Calculated properties

compound & symmetry & system & functional & remark & orbital magnetoresistance with the field perpendicular to the current (three-axis average, field × mean free path = 100 T nm) [%] & orbital magnetoresistance with the field perpendicular to the current (three-axis average, field × mean free path = 1000 T nm) [%] & orbital contribution to the longitudinal magnetoresistance at Bλ = 100 T nm, averaged over x, y and z [%] & orbital contribution to the longitudinal magnetoresistance at Bλ = 1000 T nm, averaged over x, y and z [%] \\
\hline
hexagonal CaZn$_5$ & P6/mmm & after r2SCAN structural relaxation & LAK + Boltzmann transport with a constant mean free path & not checked against measurements & 2.6 & 57 & 1.2 & 18 \\
cubic Au$_2$TiAl & Fm$\bar{3}$m & after r2SCAN structural relaxation & r2SCAN + Boltzmann transport with a constant mean free path & not checked against measurements; the lattice has imaginary phonons at 295 K in one or more functionals & 0.47 & 7.5 & 0.36 & 6.4 \\
orthorhombic Y$_3$Zn$_{11}$ & Immm & r2SCAN-optimized geometry with lattice parameters a < b < c & HSE06 + Boltzmann transport with a constant mean free path & not checked against measurements & 3.4 & 80 & 1.4 & 25 \\
tetragonal MgRuSn$_4$ & I4/mcm & after r2SCAN structural relaxation & PBEsol + Boltzmann transport with a constant mean free path & not checked against measurements & 5.2 & 130 & 2.3 & 27 \\
gamma2′-AuCd & - & at the r2SCAN equilibrium geometry, lattice constants ordered b < a < c & r2SCAN with spin–orbit coupling + Boltzmann transport with a constant mean free path & not checked against measurements & 1.5 & 33 & 0.43 & 8.5 \\
tetragonal YB$_4$ & P4/mbm & after r2SCAN structural relaxation & HSE06 + Boltzmann transport with a constant mean free path & not checked against measurements & 3.7 & 110 & 1.7 & 24 \\
CaGa & Cmcm & r2SCAN structure, axes a < c < b & r2SCAN with spin–orbit coupling + Boltzmann transport with a constant mean free path & not checked against measurements; the lattice has imaginary phonons at 295 K in one or more functionals & 1.1 & 29 & 0.19 & 5.1 \\
Nb2C & Pnma & r2SCAN structure, axes b < c < a & r2SCAN + Boltzmann transport with a constant mean free path & not checked against measurements & 3.3 & 86 & 1.9 & 30 \\
L12 Pt3Sn & Pm-3m & r2SCAN structure & r2SCAN with spin–orbit coupling + Boltzmann transport with a constant mean free path & not checked against measurements; the lattice has imaginary phonons at 295 K in one or more functionals & 1.5 & 70 & 0.45 & 9.0 \\
ZrGa & I41/amd & r2SCAN structure & LAK + Boltzmann transport with a constant mean free path & not checked against measurements & 0.96 & 41 & 0.33 & 10 \\
tetragonal Ir$_3$Si & I4/mcm & after r2SCAN structural relaxation & HSE06 + Boltzmann transport with a constant mean free path & not checked against measurements & 1.3 & 33 & 0.54 & 15 \\
cubic LaIrSi & P2$_1$3 & after r2SCAN structural relaxation & r2SCAN with spin–orbit coupling + Boltzmann transport with a constant mean free path & not checked against measurements & 1.0 & 41 & 0.30 & 5.8 \\
monoclinic Sc$_3$RhC$_4$ & C2/m & r2SCAN-relaxed structure, c < a < b & r2SCAN + Boltzmann transport with a constant mean free path & not checked against measurements & 3.8 & 74 & 1.5 & 19 \\
B2 LuCd & - & after r2SCAN structural relaxation & PBEsol + Boltzmann transport with a constant mean free path & not checked against measurements & 1.6 & 27 & 0.36 & 5.9 \\
HfRe2 & P63/mmc & r2SCAN structure & r2SCAN with spin–orbit coupling + Boltzmann transport with a constant mean free path & not checked against measurements & 1.1 & 38 & 0.30 & 6.8 \\
Heusler LiAg$_2$In & - & after r2SCAN structural relaxation & r2SCAN + Boltzmann transport with a constant mean free path & not checked against measurements & 0.83 & 21 & 0.32 & 9.6 \\
tetragonal Nb$_2$OsB$_2$ & P4/mnc & after r2SCAN structural relaxation & r2SCAN + Boltzmann transport with a constant mean free path & not checked against measurements & 3.7 & 91 & 1.8 & 28 \\
orthorhombic Ru$_2$Si & Pnma & at the r2SCAN equilibrium geometry, lattice constants ordered b < a < c & r2SCAN + Boltzmann transport with a constant mean free path & not checked against measurements & 1.7 & 37 & 0.77 & 16 \\
Pt5AgSi & P4/mmm & r2SCAN structure & PBEsol + Boltzmann transport with a constant mean free path & not checked against measurements & 3.2 & 59 & 1.4 & 22 \\
orthorhombic Sr$_3$Tl$_5$ & Cmcm & at the r2SCAN equilibrium geometry, lattice constants ordered b < a < c & r2SCAN + Boltzmann transport with a constant mean free path & not checked against measurements & 4.5 & 83 & 2.5 & 37 \\
CsCl-type LiAg & Pm-3m & r2SCAN structure & LAK + Boltzmann transport with a constant mean free path & not checked against measurements & 0.78 & 25 & 0.090 & 1.2 \\
tetragonal CaZn$_2$Ge$_2$ & I4/mmm & after r2SCAN structural relaxation & r2SCAN + Boltzmann transport with a constant mean free path & not checked against measurements & 3.0 & 73 & 1.5 & 18 \\
ZrPtAl & P-62c & r2SCAN structure & PBEsol + Boltzmann transport with a constant mean free path & not checked against measurements & 2.2 & 72 & 1.1 & 24 \\
orthorhombic La$_2$Ni$_2$In & Pbam & r2SCAN-relaxed structure, c < a < b & r2SCAN with spin–orbit coupling + Boltzmann transport with a constant mean free path & not checked against measurements & 5.4 & 110 & 1.4 & 17 \\
tetragonal BaIrGe$_3$ & I4mm & after r2SCAN structural relaxation & r2SCAN with spin–orbit coupling + Boltzmann transport with a constant mean free path & not checked against measurements & 0.67 & 27 & 0.29 & 9.6 \\
rhombohedral La$_3$Pt$_2$ & R$\bar{3}$ & after r2SCAN structural relaxation & LAK + Boltzmann transport with a constant mean free path & not checked against measurements & 6.6 & 130 & 3.9 & 61 \\
cubic LaIn$_3$ & Pm$\bar{3}$m & after r2SCAN structural relaxation & PBEsol + Boltzmann transport with a constant mean free path & not checked against measurements & 2.3 & 46 & 1.6 & 26 \\
hexagonal LiIr & P$\bar{6}$m2 & after r2SCAN structural relaxation & HSE06 + Boltzmann transport with a constant mean free path & not checked against measurements & 0.37 & 16 & 0.011 & 0.23 \\
cubic MgIn$_3$ & Pm$\bar{3}$m & after r2SCAN structural relaxation & LAK + Boltzmann transport with a constant mean free path & not checked against measurements & 1.6 & 42 & 0.83 & 15 \\
CrB-type ScSi & Cmcm & r2SCAN-relaxed structure, c < a < b & HSE06 + Boltzmann transport with a constant mean free path & not checked against measurements & 0.64 & 27 & 0.37 & 15 \\
hexagonal Zr$_5$Al$_4$ & P6$_3$/mcm & after r2SCAN structural relaxation & LAK + Boltzmann transport with a constant mean free path & not checked against measurements & 3.4 & 55 & 1.5 & 21 \\
orthorhombic HfCoAs & Pnma & at the r2SCAN equilibrium geometry, lattice constants ordered b < a < c & LAK + Boltzmann transport with a constant mean free path & not checked against measurements; its Fermi surface is small, so slight doping could change this greatly & 5.4 & 170 & 0.85 & 13 \\